When the silicon migration pathway O–Si(IV)–O at the interface between (001) silicon and SiO2 (model A, around site 31, 161° and 148° Si–O–Si angles) is calculated with HSE06 (CP2K, on relaxed structures), the formation energy E_f relative to the atom in bulk crystalline Si is 4.59 eV and the energy change ΔE of the diffusion jump is -0.951 eV. We ran r2SCAN (VASP, on a learned potential's structure, spin orbit: False) on As migration along Si¹⁺–O–Sn (Sn on the Si⁴⁺ site) at the Si(110)/SiO2 interface (model A, crossing 34, ∠Si–O–Si = 164°) under +4.5% strain and found that its formation energy E_f relative to the atom in bulk crystalline Si is 2.45 eV and its energy change ΔE of the diffusion jump is -0.816 eV. When Si hopping along O-Hf(for Si⁴⁺)-O at a Si(001)/SiO2 interface, model A (around 18: Si-O-Si 144° and 154°) is calculated with PET-MAD (a learned potential), the formation energy E_f relative to the atom in bulk crystalline Si is 3.24 eV and the energy change ΔE of the diffusion jump is -0.508 eV. We ran PET-MAD (a learned potential) on an atom of carbon moving along the Si(III)-O-Si(IV) bridge (no. 12, bridging angle 141°) at the model A interface of silicon (110) and SiO2 under an applied strain of -0.1% and found that its formation energy E_f relative to the atom in bulk crystalline Si is 4.40 eV and its E_mig is 0.766 eV. We ran r2SCAN (VASP, on a learned potential's structure) on B hopping along O-Si⁴⁺-O at a Si(111)/SiO2 interface, model A (around 5: Si-O-Si 124° and 117°) and found that its formation energy E_f relative to the atom in bulk crystalline Si is 2.65 eV and its energy change ΔE of the diffusion jump is 0.361 eV. When P hopping along O-Si⁴⁺-O at a Si(110)/SiO2 interface, model C (around 5: Si-O-Si 129° and 154°) at +2.4% strain is calculated with HSE06 (VASP, on relaxed structures), the formation energy E_f relative to the atom in bulk crystalline Si is 2.95 eV and the energy change ΔE of the diffusion jump is -0.502 eV. When the silicon jump along the CH2-Si⁴⁺-O linkage in model A of the interface between (001) silicon and SiO2 (CH2 in place of one oxygen atom, around site 19, Si-O-Si bond angles of 144° and 155°) is calculated with PET-MAD (a learned potential), the formation energy E_f relative to the atom in bulk crystalline Si is 3.39 eV and the energy change ΔE of the diffusion jump is 0.733 eV. We ran r2SCAN (VASP, relaxed, arrangements: 3) on Ge hopping along Si³⁺-Si³⁺-O in amorphous SiO2 with an oxygen vacancy (entry 5: Si-Si 2.32 Å, Si-O-Si 148°) and found that its formation energy E_f relative to the atom in bulk crystalline Si is 3.15 eV and its energy change ΔE of the diffusion jump is 1.13 eV. When S diffusion hop via Si⁰–Si³⁺–O at the SiO2/Si(111) interface (model E, entry 33, d(Si–Si) = 2.43 Å, ∠Si–O–Si = 131°) is calculated with PET-MAD (a learned potential), the formation energy E_f relative to the atom in bulk crystalline Si is -2.40 eV and the E_mig is 4.80 eV. We ran PET-MAD (a learned potential) on Si hopping along Si³⁺-C(for Si³⁺)-O at a Si(001)/SiO2 interface, model B (entry 1: Si-Si 2.26 Å, Si-O-Si 123°) at -3.0% strain and found that its formation energy E_f relative to the atom in bulk crystalline Si is 4.53 eV and its energy change ΔE of the diffusion jump is -2.67 eV. When the C diffusion hop along the Ge–Si¹⁺–O path with Ge on the Si⁰ site in Si(110)/SiO2 interface model C (entry 47, d(Si–Si) = 2.35 Å, ∠Si–O–Si = 141°) at strain ε = -2.0% is calculated with hybrid DFT (HSE06), the formation energy E_f relative to the atom in bulk crystalline Si is 1.91 eV and the energy change ΔE of the diffusion jump is 1.96 eV. We ran PET-MAD (a learned potential) on an atom of platinum migrating along Si(0)–Si(II)–O at the model A (001) Si–SiO2 interface (entry 15, 2.34 Å Si–Si bond, 138° Si–O–Si angle) and found that its formation energy E_f relative to the atom in bulk crystalline Si is 0.438 eV and its E_mig is 4.54 eV. We ran PET-MAD (a learned potential) on the Si⁰–Si²⁺–O diffusion pathway for nitrogen at the interface between (001) silicon and SiO2 (model A, entry 32: Si–Si = 2.36 Å, Si–O–Si = 142°) subjected to -1.2% strain and found that its formation energy E_f relative to the atom in bulk crystalline Si is -1.95 eV and its energy change ΔE of the diffusion jump is 4.34 eV. We ran PET-MAD (a learned potential) on Si hopping along C(for Si²⁺)-NH(for O)-Si⁴⁺ at a Si(001)/SiO2 interface, model A (across 19: Si-O-Si 144°) and found that its formation energy E_f relative to the atom in bulk crystalline Si is 1.88 eV and its energy change ΔE of the diffusion jump is 1.67 eV. When Si(111)/SiO2 interface model D with As diffusing along NH-Si(IV)-O around site 31 (one O replaced by NH, Si-O-Si angles 153° and 164°) is calculated with PET-MAD (a learned potential), the formation energy E_f relative to the atom in bulk crystalline Si is 4.47 eV and the energy change ΔE of the diffusion jump is 0.410 eV. We ran HSE06 (VASP, on relaxed structures) on an atom of arsenic migrating along Si(0)–Si(II)–O at the model A (111) Si–SiO2 interface (entry 8, 2.41 Å Si–Si bond, 130° Si–O–Si angle) and found that its formation energy E_f relative to the atom in bulk crystalline Si is 1.57 eV and its energy change ΔE of the diffusion jump is 1.19 eV. We ran hybrid DFT (HSE06) on Bi diffusion hop via Si⁰–Si³⁺–O at the strained SiO2/Si(001) interface (ε = +4.0%, model B, entry 5: d(Si–Si) = 2.34 Å, ∠Si–O–Si = 137°) and found that its formation energy E_f relative to the atom in bulk crystalline Si is 0.208 eV and its E_mig is 1.37 eV. We ran PET-MAD (a learned potential) on the Si¹⁺–Si¹⁺–O diffusion pathway for Pb in Si(110)/SiO2 interface model A (entry 30, d_Si–Si = 2.36 Å, θ_Si–O–Si = 143°) strained by +4.0% and found that its formation energy E_f relative to the atom in bulk crystalline Si is 1.22 eV and its energy change ΔE of the diffusion jump is 0.803 eV. When Si hopping along O-Sn(for Si⁴⁺)-O at a rough Si(001)/SiO2 interface (around 13: Si-O-Si 132° and 121°) at +6.0% strain is calculated with PET-MAD (a learned potential), the formation energy E_f relative to the atom in bulk crystalline Si is 0.84 eV and the energy change ΔE of the diffusion jump is 0.188 eV. When the Pb diffusion hop via O-Ge-O, with Ge occupying the Si⁴⁺ site, at a +4.2%-strained SiO2/Si(001) interface (model A, around site 5, ∠Si-O-Si = 131° and 146°) is calculated with PET-MAD (a learned potential), the formation energy E_f relative to the atom in bulk crystalline Si is 0.704 eV and the energy change ΔE of the diffusion jump is -0.269 eV. We ran PET-MAD (a learned potential) on O hopping along Ge(for Si⁴⁺)-BH(for O)-Si⁴⁺ in amorphous SiO2, model C (across 48: Si-O-Si 166°) at +2.0% strain and found that its formation energy E_f relative to the atom in bulk crystalline Si is -0.0497 eV and its energy change ΔE of the diffusion jump is -1.09 eV. We ran hybrid DFT (HSE06) on the carbon diffusion step along S-Si⁴⁺-O (S replacing O, around 6, 128° and 138° Si-O-Si angles) in model A of the -0.1%-strained Si(110)–SiO2 boundary and found that its formation energy E_f relative to the atom in bulk crystalline Si is 3.35 eV and its energy change ΔE of the diffusion jump is 1.26 eV. We ran hybrid DFT (HSE06) on O hopping along Si⁰-Si²⁺-O at a Si(001)/SiO2 interface, model A (entry 12: Si-Si 2.33 Å, Si-O-Si 138°) and found that its formation energy E_f relative to the atom in bulk crystalline Si is -0.438 eV, its energy change ΔE of the diffusion jump is 4.60 eV and its E_mig is 5.04 eV. When Si hopping along Ge(for Si³⁺)-O-Hf(for Si⁴⁺) at a Si(110)/SiO2 interface, model A (across 1: Si-O-Si 125°) at -0.1% strain is calculated with PET-MAD (a learned potential), the formation energy E_f relative to the atom in bulk crystalline Si is 2.38 eV and the energy change ΔE of the diffusion jump is 1.59 eV. We ran PET-MAD (a learned potential) on Si hopping along O-Ge(for Si⁴⁺)-O at a Si(110)/SiO2 interface, model D (around 28: Si-O-Si 158° and 135°) at +4.5% strain and found that its formation energy E_f relative to the atom in bulk crystalline Si is 2.18 eV and its energy change ΔE of the diffusion jump is -0.788 eV. We ran r2SCAN (CP2K, on a learned potential's structure) on C hopping along CH2(for O)-Ge(for Si⁴⁺)-O at a Si(110)/SiO2 interface, model D (around 18: Si-O-Si 130° and 127°) and found that its formation energy E_f relative to the atom in bulk crystalline Si is -0.0028 eV and its energy change ΔE of the diffusion jump is 4.41 eV. We ran r2SCAN (CP2K, on a learned potential's structure) on the Si³⁺–O–Si⁴⁺ migration path of Ga across site 2 (Si(001)/SiO2 interface, model B, θ(Si–O–Si) = 125°) and found that its formation energy E_f relative to the atom in bulk crystalline Si is 3.12 eV and its energy change ΔE of the diffusion jump is -0.176 eV.